monoclinic In₃PAs₂ in Cm, #8 by MS0 (remark: doubtful: it includes the strain energy of another functional's geometry) => energy relative to the Pm order with 44% unlike pairs 1.384 meV/atom